DFT results

## Mo2FeB2 (P4/mbm), (001) surface, slab: large
RPBE results
adsorption energy of OH calculated with the RPBE functional: -1.239 eV